{"formula": "bare Al(111)", "case": "ordered monolayer of the carboxylic acid C12H22O2 (R-COOH → RCOO* + ½ H2, R = undec-10-enyl), 3.63 molecules per nm², 1 per cell", "xc": "rev-vdW-DF2", "n(gauche) for the tail bonds [per cell]": 0, "⟨N_bonds⟩ (molecule–surface) [per molecule]": 2, "average length of the bonds between the molecule's oxygen and surface aluminum [Å]": 1.92}
{"formula": "HfO₂", "sg": "Pca2₁, orthorhombic", "case": "O self-interstitial (Oᵢ), total spin moment of 0 μB in the 0 charge state and 1 μB in the -1 charge state", "xc": "DFT-r2SCAN", "remark": "one charge is never the lowest (negative U); this method missed its lab check", "ε(0/1-) − Ev [eV]": 1.86, "Ec − ε(0/1-) [eV]": 3.07}
{"formula": "a-Ta₂O₅ (4.7 OH/nm²)", "case": "surface O atom (bonded to H and Ta, and to Al of the adsorbate; 1.0 Å below the adsorbate-free surface's top heavy atom) beside the adsorbed product of the step O-H* + AlMe2(OiPr) → O-AlMe(OiPr)* + CH4, adsorbed at a surface density of 0.79 × 10¹⁴ per cm²", "xc": "HSE06 ΔSCF on r2SCAN+rVV10 geometries", "remark": "its lab check passed, but had no case like this; one small patch, and a learned potential made the glass; the surface is metastable, as it has a lower form; the product may have lower forms", "BE(O 1s) relative to E_vac of the surface prior to adsorption (single-line experimental calibration) [eV]": 537.00, "O 1s CLS relative to the substrate component [eV]": 1.68}
{"formula": "MoH2Cp2 adsorbed on Si-terminated tetragonal MoSi2(112) precovered with 6.1 Cl per nm²", "case": "1.65 nm² cell", "xc": "optB88-vdW//rev-vdW-DF2", "remark": "the same calculation in rev-vdW-DF2 missed its lab check on clean surfaces; the surface itself rearranges; includes a transfer of charge that depends on the cell, and is probably overstated; an adsorbed state may be short-lived; the search may have missed a lower arrangement of the layer; may include a further rebuilding of the surface; it binds differently on the clean surface", "shift in adsorption energy vs. the clean surface (positive if weaker) [eV]": 0.31}